Simulation summary

crystal	space group	functional	p-type Fermi surface complexity factor calculated with the HSE06 hybrid functional	HSE06 hole effective mass along the lightest direction [m₀]	largest principal hole effective mass (HSE06) [m₀]	HSE06 minimum direct VB1–VB2 splitting near the VBM [eV]	assured hole Fermi surface complexity factor (HSE06)	assured HSE06 hole DOS effective mass [m₀]
monoclinic ZrTeSe₂	P2₁/c	DFT-HSE06	1.7	0.43	2.29	0.08	1.7	1.21